First-principles data

With DFT (PBE), we obtain for Be2Cd2S3Te in P3m1 an a of 3.903 Å and a cell parameter along the c axis of 13.34 Å.
Calculations on a (110) film of Zr2PdZn (about 10 Å thick) with DFT (PBE) yield an electronic density of states near the Fermi level (within about 0.2 eV) of 1.235 states/eV per atom.
With DFT (r2SCAN), we obtain for tetragonal InLiO2 a calculated Eg^dir of 3.218 eV.
With DFT (PBEsol), we obtain for the (001) surface plane of yttrium indium nitride (YIn2N3) in Immm (film thickness 19.9 Å) (remark: doubtful: it includes the strain energy of another functional's geometry) a surface energy γ of 2.2 J m⁻².
Calculations on indium at the magnesium position (next to 1 S and 3 Se) in Mg3SSe2 in Imm2 (on 1 of 15 sublattice sites) with PET-OMat-S (machine-learned potential) yield a ΔE_sub of 2.2 eV.
With LDA (VWN), we obtain for ordered W0.5Mo0.5Te2 in Pmma (remark: doubtful) a directionally averaged hole effective mass (harmonic mean) of 0.596 m_0.
With SevenNet-l3i5 (machine-learned potential), we obtain for Ca4CTeI2 in C2/m a formation energy of -1.1 eV per atom.
Calculations on the intermetallic RhCo (11-20) surface in P-6m2 (film thickness 9.3 Å) with DFT (PBEsol) yield a magnetization M of 1.3 μB/atom.
With DFT-LDA, we obtain for vanadium platinum silicide (VPtSi) in F-43m (remark: doubtful: the smearing may have much effect on the result) a spin polarisation near the Fermi level of 62.95 % and a maximum site-projected spin moment of 0.832 μB.
With DFT (PBE), we obtain for the Pt2Mo-type Ni2V (001) surface (film thickness 11.3 Å) a work function of 4.3 eV.
Calculations on the ordered Hf0.5Zr0.5O2 (010) surface in Pmmn (film thickness 7.2 Å) with DFT (PBE) yield an average nearest-neighbor distance ⟨dNN⟩ of 2.023 Å, a slab thickness d between the centres of the outermost atoms of 5.717 Å and a separation of the closest pair of atoms of 2.001 Å.
Calculations on a (11-20) film of NbN (about 9 Å thick, with Al for the outermost Nb) with DFT (PBE) yield a work function of 3.4 eV.